Simulation summary

1. amorphous InGaZnO_x (In/Ga/Zn molar ratio 4/1/1), O atom (bonded to 2 In and 1 Ga at 1.82 to 2.17 Å), pristine structure from quench run 5: LAK on r²SCAN geometries (remark: such values missed their lab check; a learned potential made the glass) electric quadrupole coupling constant C_Q of the O-17 nucleus 3.39 MHz
2. amorphous InGaZnO_x (In/Ga/Zn molar ratio 1/4/1), O atom (bonded to 3 Ga and 1 Zn at 1.89 to 2.26 Å), pristine structure from quench run 8: LAK on r²SCAN geometries (remark: such values missed their lab check; a learned potential made the glass; the sign means little, as η is near 1) electric quadrupole coupling constant C_Q of the O-17 nucleus 2.61 MHz
3. amorphous InGaZnO_x (In/Ga/Zn molar ratio 3/2/1), O atom (bonded to 3 In and 1 Zn at 2.03 to 2.25 Å), pristine structure from quench run 5: r²SCAN with semicore states (remark: such values missed their lab check; a learned potential made the glass; the sign means little, as η is near 1) electric quadrupole coupling constant C_Q of the O-17 nucleus -1.75 MHz
4. amorphous Ga-Zn oxide (Ga:Zn = 5:1), O atom (bonded to 3 Ga; to 3 Ga and 1 Zn without the defect; 2.89 Å from the defect) at an O vacancy (charge 0; the missing O was bonded to 3 Ga; nearest metals Ga at 1.6 Å, Ga at 1.7 Å, Ga at 2.1 Å, Zn at 2.8 Å and Ga at 3.0 Å): LAK on r²SCAN geometries (remark: such values missed their lab check; a learned potential made the glass) electric quadrupole coupling constant C_Q of the O-17 nucleus 4.11 MHz
5. amorphous Ga2O3, O atom (bonded to 3 Ga; 3.09 Å from the defect) at an O vacancy (charge +2; the missing O was bonded to 2 Ga; nearest metals Ga at 2.5 Å, Ga at 2.9 Å, Ga at 3.2 Å, Ga at 3.4 Å and Ga at 3.6 Å): HSE06 on r²SCAN geometries (remark: such values missed their lab check; a learned potential made the glass; includes a lasting rearrangement of the glass) electric quadrupole coupling constant C_Q of the O-17 nucleus 5.93 MHz
6. amorphous InGaZnO_x (In/Ga/Zn molar ratio 2/1/3), O atom (bonded to 2 In, 1 Ga and 1 Zn; 3.20 Å from the defect) at an O vacancy holding one H (charge -1; as H on metal; the missing O was bonded to 2 In and 2 Zn; nearest metals In at 1.4 Å, In at 2.3 Å, Zn at 2.4 Å, Zn at 3.1 Å and Zn at 3.1 Å): r2SCAN (remark: such values missed their lab check; a learned potential made the glass; it may ionize in a larger cell; metals trap two of the electrons, and in HSE06 such forms are almost never as stable as charge +1) electric quadrupole coupling constant C_Q of the O-17 nucleus -2.80 MHz, electric-field-gradient (EFG) asymmetry η 0.13
7. amorphous In-Ga oxide (In:Ga = 1:2), O atom (bonded to 2 In and 1 Ga; 2.13 Å from the defect) at an O vacancy with two H 3.5 and 4.1 Å away (charge 0; as two H on metals; the missing O was bonded to 1 In and 2 Ga; the metals nearest to the vacant site are Ga at 2.0 Å, In at 2.0 Å, Ga at 2.3 Å, In at 3.0 Å and In at 3.5 Å): HSE06 on r²SCAN geometries (remark: such values missed their lab check; a learned potential made the glass) electric quadrupole coupling constant C_Q of the O-17 nucleus 6.23 MHz
8. amorphous In-Ga-Zn oxide (In:Ga:Zn = 2:1:2), O atom (bonded to 1 Ga and 3 Zn at 1.91 to 2.08 Å), defect-free, quenched sample 7: r²SCAN with semicore states (remark: such values missed their lab check; a learned potential made the glass) electric quadrupole coupling constant C_Q of the O-17 nucleus -2.49 MHz
9. amorphous indium-gallium oxide (3:1 In:Ga), O atom (bonded to 2 In and 1 Ga; 2.82 Å from the defect) at an O vacancy holding one H (charge +1; as H on metal; the missing O was bonded to 4 In; nearest metals In at 2.0 Å, In at 2.2 Å, In at 2.4 Å, In at 2.6 Å and In at 3.3 Å): HSE06 on r²SCAN geometries (remark: such values missed their lab check; a learned potential made the glass) electric quadrupole coupling constant C_Q of the O-17 nucleus 3.91 MHz
10. amorphous In-Ga-Zn oxide (In:Ga:Zn = 4:2:3), O atom (bonded to 1 In, 1 Ga and 1 Zn; 2.41 Å from the defect) at interstitial H (charge +1; as a hydroxyl; nearest metals In at 2.6 Å, In at 2.7 Å, In at 2.8 Å, In at 2.9 Å and Ga at 3.1 Å): r2SCAN (remark: such values missed their lab check; a learned potential made the glass) electric quadrupole coupling constant C_Q of the O-17 nucleus 5.07 MHz, electric-field-gradient (EFG) asymmetry η 0.45
11. amorphous indium-gallium oxide (2:1 In:Ga), O atom (bonded to 2 In and 2 Ga; to 1 In and 2 Ga without the defect; 2.94 Å from the defect) at an O vacancy holding one H (charge +1; as H on metal; the missing O was bonded to 2 In and 2 Ga; nearest metals Ga at 1.8 Å, Ga at 2.6 Å, In at 2.7 Å, Ga at 3.5 Å and Ga at 3.5 Å): r2SCAN (remark: such values missed their lab check; a learned potential made the glass; includes a lasting rearrangement of the glass) electric quadrupole coupling constant C_Q of the O-17 nucleus -2.17 MHz, electric-field-gradient (EFG) asymmetry η 0.61
12. amorphous gallium-zinc oxide (1:1 Ga:Zn), O atom (bonded to 3 Ga; 3.60 Å from the defect) at interstitial H (charge -1; as H on metal; nearest metals Zn at 1.6 Å, Zn at 2.0 Å, Zn at 3.2 Å, Ga at 3.2 Å and Zn at 3.5 Å): LAK on r²SCAN geometries (remark: such values missed their lab check; a learned potential made the glass; usually not the lowest form at this charge) electric quadrupole coupling constant C_Q of the O-17 nucleus 5.92 MHz
13. amorphous InGaZnO_x (In/Ga/Zn molar ratio 10/1/1), O atom (bonded to 2 In and 1 Ga at 1.85 to 2.13 Å), pristine structure from quench run 6: LAK on r²SCAN geometries (remark: such values missed their lab check; a learned potential made the glass) electric quadrupole coupling constant C_Q of the O-17 nucleus 4.37 MHz
14. amorphous InGaZnO4 with a low mass density of 5.24 g cm⁻³, O atom (bonded to 2 In and 2 Zn; 2.70 Å from the defect) at an O vacancy with one H 3.9 Å away (charge -1; as H on metal; the missing O was bonded to 2 In and 1 Ga; the metals nearest to the vacant site are In at 1.6 Å, In at 2.0 Å, In at 2.9 Å, In at 3.5 Å and Ga at 3.5 Å): HSE06 on r²SCAN geometries (remark: such values missed their lab check; a learned potential made the glass; metals trap two of the electrons, and in HSE06 such forms are almost never as stable as charge +1) electric quadrupole coupling constant C_Q of the O-17 nucleus -2.48 MHz
15. amorphous In-Zn oxide (In:Zn = 2:1), O atom (bonded to 4 In; 3.10 Å from the defect) at interstitial H (charge +1; as a hydroxyl; nearest metals Zn at 2.4 Å, In at 2.5 Å, Zn at 2.5 Å, In at 2.9 Å and Zn at 3.1 Å): HSE06 on r²SCAN geometries (remark: such values missed their lab check; a learned potential made the glass) electric quadrupole coupling constant C_Q of the O-17 nucleus -1.27 MHz
16. amorphous gallium-zinc oxide (2:1 Ga:Zn), O atom (bonded to 1 Ga and 2 Zn; 3.83 Å from the defect) at an O vacancy with one H 3.4 Å away (charge +1; as H on metal; the missing O was bonded to 2 Ga and 1 Zn; the metals nearest to the vacant site are Ga at 1.7 Å, Ga at 2.0 Å, Zn at 2.1 Å, Ga at 3.3 Å and Zn at 3.4 Å): HSE06 on r²SCAN geometries (remark: such values missed their lab check; a learned potential made the glass) electric quadrupole coupling constant C_Q of the O-17 nucleus 5.78 MHz
17. amorphous In-Zn oxide (In:Zn = 1:5), O atom (bonded to 4 Zn; 2.96 Å from the defect) at an O vacancy with one H 3.5 Å away (charge -1; as H on metal; the missing O was bonded to 1 In and 3 Zn; the metals nearest to the vacant site are In at 1.6 Å, Zn at 1.9 Å, Zn at 2.6 Å, Zn at 2.6 Å and Zn at 3.0 Å): r2SCAN (remark: such values missed their lab check; a learned potential made the glass; metals trap two of the electrons, and in HSE06 such forms are almost never as stable as charge +1; includes a lasting rearrangement of the glass) electric quadrupole coupling constant C_Q of the O-17 nucleus 1.33 MHz, electric-field-gradient (EFG) asymmetry η 0.57
18. amorphous InGaZnO_x (In/Ga/Zn molar ratio 1/1/4), O atom (neighbours Ga at 1.92 Å (which has 4 O), Zn at 1.96 Å (4 O), Zn at 2.03 Å (3 O), Zn at 2.15 Å (5 O); 2.89 Å from the defect) at an O vacancy (charge 0; the missing O was bonded to 1 Ga and 2 Zn; nearest metals Ga at 1.5 Å, Zn at 1.7 Å, Zn at 2.2 Å, Zn at 3.1 Å and Zn at 3.2 Å): LAK on r²SCAN geometries (remark: such values missed their lab check; a learned potential made the glass) electric quadrupole coupling constant C_Q of the O-17 nucleus 2.67 MHz, electric-field-gradient (EFG) asymmetry η 0.43
19. amorphous indium-zinc oxide (5:1 In:Zn), O atom (bonded to 4 In; 3.57 Å from the defect) at two interstitial H from a split H2 (charge 0; as one H on metal and a hydroxyl; the metals nearest to either H are In at 1.8 Å, Zn at 2.3 Å, Zn at 2.4 Å, In at 2.8 Å and In at 2.8 Å): HSE06 on r²SCAN geometries (remark: such values missed their lab check; a learned potential made the glass) electric quadrupole coupling constant C_Q of the O-17 nucleus 3.57 MHz
20. amorphous InGaZnO_x (In/Ga/Zn molar ratio 1/3/6), O atom (bonded to 2 In and 2 Zn; 3.72 Å from the defect) at interstitial H (charge -1; as a hydroxyl; nearest metals Zn at 2.2 Å, Zn at 2.4 Å, Ga at 2.4 Å, Zn at 2.7 Å and Zn at 2.8 Å): r2SCAN (remark: such values missed their lab check; a learned potential made the glass; metals trap two of the electrons, and in HSE06 such forms are almost never as stable as charge +1; includes a lasting rearrangement of the glass) electric quadrupole coupling constant C_Q of the O-17 nucleus 1.22 MHz, electric-field-gradient (EFG) asymmetry η 0.55
21. amorphous indium-zinc oxide (1:1 In:Zn), O atom (bonded to 2 In and 2 Zn; 3.61 Å from the defect) at an O vacancy with one H 2.0 Å away (charge -1; as H on metal; the missing O was bonded to 1 In and 3 Zn; the metals nearest to the vacant site are In at 1.6 Å, Zn at 1.9 Å, Zn at 2.1 Å, Zn at 2.6 Å and Zn at 3.3 Å): LAK on r²SCAN geometries (remark: such values missed their lab check; a learned potential made the glass; it may ionize in a larger cell; metals trap two of the electrons, and in HSE06 such forms are almost never as stable as charge +1) electric quadrupole coupling constant C_Q of the O-17 nucleus 3.43 MHz
22. amorphous InGaZnO_x (In/Ga/Zn molar ratio 2/3/1), O atom (bonded to 1 In, 2 Ga and 1 Zn; 2.75 Å from the defect) at an O vacancy holding one H (charge -1; as H on metal; the missing O was bonded to 2 In, 1 Ga and 1 Zn; nearest metals In at 2.1 Å, Zn at 2.1 Å, Ga at 2.3 Å, In at 2.9 Å and Ga at 3.4 Å): LAK on r²SCAN geometries (remark: such values missed their lab check; a learned potential made the glass; it may ionize in a larger cell; metals trap two of the electrons, and in HSE06 such forms are almost never as stable as charge +1) electric quadrupole coupling constant C_Q of the O-17 nucleus 1.38 MHz
23. amorphous In2O3, O atom (bonded to 3 In; 3.62 Å from the defect) at an O vacancy holding one H (charge +1; as H on metal; the missing O was bonded to 4 In; nearest metals In at 2.3 Å, In at 2.4 Å, In at 2.5 Å, In at 2.6 Å and In at 3.5 Å): LAK on r²SCAN geometries (remark: such values missed their lab check; a learned potential made the glass) electric quadrupole coupling constant C_Q of the O-17 nucleus 5.14 MHz
24. amorphous InGaZnO_x (In/Ga/Zn molar ratio 1/1/2), O atom (bonded to 1 Ga and 3 Zn; 2.99 Å from the defect) at an O vacancy holding two H (charge +2; as one H on metal and a hydroxyl; the missing O was bonded to 2 In and 2 Zn; nearest metals Zn at 1.9 Å, In at 2.2 Å, In at 2.5 Å, Zn at 2.6 Å and Ga at 3.3 Å): r2SCAN (remark: such values missed their lab check; a learned potential made the glass) electric quadrupole coupling constant C_Q of the O-17 nucleus 4.11 MHz, electric-field-gradient (EFG) asymmetry η 0.68